1. amorphous HfO2 with 6.7×10¹⁴ OH/cm², tricarbonyl(trimethylenemethane)ruthenium adsorbed on a full inhibitor layer of butylphosphonic acid (bound by BuPO3H2 + OH* → PC4H10O3* + H2O; 3.3 per nm²), A = 1.19 nm², P = 10 Pa: transition-state theory on rev-vdW-DF2//r2SCAN+rVV10 (remark: not checked against measurements; one patch of a glass that a learned potential made; with estimated vibrations) log10 of the equilibrium fractional coverage by the intact molecule, ignoring reactions (250 °C) -9.4
2. amorphous Si3N4 with 4.3 NH2 and 4.3 NH per nm², RuO4 adsorbed on a full inhibitor layer of acetic acid (bound by AcOH + NH2* → C2H3O2* + NH3; 4.3 per nm²), less one molecule per cell,, 1.16 nm² cell, gas at 10 Pa: transition-state theory on optB88-vdW//r2SCAN+rVV10 (remark: not checked against measurements; one patch of a glass that a learned potential made; the slab has a lower form; with estimated vibrations) log10 of the equilibrium fractional coverage by the intact molecule, ignoring reactions (250 °C) -5.0
3. amorphous SiO2 with 4.1×10¹⁴ OH/cm², MoO2Cl2 adsorbed on a full inhibitor layer of hexamethyldisilazane (bound by SiMe3(NHSiMe3) + H* → SiC3H9* + SiC3H11N; 2.8 per nm²), less one molecule per cell,, A = 1.45 nm², P = 10 Pa: transition-state theory on rev-vdW-DF2//r2SCAN+rVV10 (remark: not checked against measurements; one patch of a glass that a learned potential made; the slab has a lower form; with estimated vibrations) log10 of the equilibrium fractional coverage by the intact molecule, ignoring reactions (400 °C) -10.0
4. W (110), bare, (dimethylamino)dimethyl(octyl)silane adsorbed, A = 1.48 nm², P = 10 Pa: transition-state theory on r2SCAN+rVV10 (remark: crowded by its periodic images) log10 of the equilibrium fractional coverage by the intact molecule, ignoring reactions (250 °C) 0.0
5. Ru (0001), bare, HfCl4 adsorbed on a full inhibitor layer of (dimethylamino)trimethylsilane (bound by SiMe3(NMe2) → SiC5H14N* + ½ H2; 1.9 per nm²), less one molecule per cell,, A = 1.57 nm², P = 10 Pa: transition-state theory on optB88-vdW//r2SCAN+rVV10 (remark: not checked against measurements; with estimated vibrations) log10 of the equilibrium fractional coverage by the intact molecule, ignoring reactions (250 °C) 0.0
6. pristine TiN(100), MoO2Cl2 adsorbed on a full inhibitor layer of hexanethiol (bound by HexSH → C6H13S* + ½ H2; 5.6 per nm²), A = 1.78 nm², P = 10 Pa: transition-state theory on optB88-vdW//r2SCAN+rVV10 (remark: not checked against measurements; its electronic state is in doubt; with estimated vibrations) log10 of the equilibrium fractional coverage by the intact molecule, ignoring reactions (400 °C) -10.1
7. Cu (111), bare, benzotriazole adsorbed, A = 0.88 nm², P = 10 Pa: transition-state theory on rev-vdW-DF2//r2SCAN+rVV10 (remark: this method missed its lab check on desorption) log10 of the equilibrium fractional coverage by the intact molecule, ignoring reactions (250 °C) -6.4
8. amorphous Al2O3 with 7.2×10¹⁴ OH/cm², MoOCl4 adsorbed on a full inhibitor layer of acetylacetone (enol) (bound by Hacac + OH* → C5H7O2* + H2O; 3.6 per nm²), A = 1.11 nm², P = 10 Pa: transition-state theory on optB88-vdW//r2SCAN+rVV10 (remark: not checked against measurements; one patch of a glass that a learned potential made; the adsorbed precursor is ionized, so this holds only at about one per cell; the slab has a lower form; with estimated vibrations) log10 of the equilibrium fractional coverage by the intact molecule, ignoring reactions (400 °C) -5.7
9. Cu2O(100) surface bearing 5.6 bridging OH groups per nm², representing the native oxide of copper, H2 adsorbed, A = 1.43 nm², P = 10 Pa: transition-state theory on HSE06-D3(BJ)//r2SCAN+rVV10 (remark: not checked against measurements) log10 of the equilibrium fractional coverage by the intact molecule, ignoring reactions (250 °C) -6.9
10. amorphous Ta2O5 with 4.7×10¹⁴ OH/cm², H2 adsorbed on a full inhibitor layer of bis(dimethylamino)dimethylsilane (bound by SiMe2(NMe2)2 + H* → SiC4H12N* + C2H7N; 3.1 per nm²), A = 1.27 nm², P = 10 Pa: transition-state theory on r2SCAN+rVV10 (remark: this method missed its lab check on layers' densities and losses; one patch of a glass that a learned potential made; the slab has a lower form) log10 of the equilibrium fractional coverage by the intact molecule, ignoring reactions (250 °C) -6.7